According to PET-OMat-S+D3(BJ) (machine-learned potential), HfZr2S3Se3 (Cm) has a softest optical mode frequency at q = 0 (negative if unstable) of 58.64 1/cm.
According to HSE06, GaB$_{4}$P$_{5}$ (R3m) (remark: doubtful) has a calculated E$_{g}$ of 0.23 eV.
According to PBEsol, OsWKO$_{6}$ (P312) (remark: doubtful: two programs disagree under PBEsol) has a largest on-site spin moment of 1.947 μ_B.
According to PBEsol+DMFT, B19 TiPt (Pmma) (+4.5% uniaxial strain along [010]) has a largest persistent d-electron local moment in the paramagnet of 0.266 μ_B, a largest instantaneous d-shell moment m$_{inst}$ of 1.621 μ_B and a quasiparticle mass enhancement of 1.223.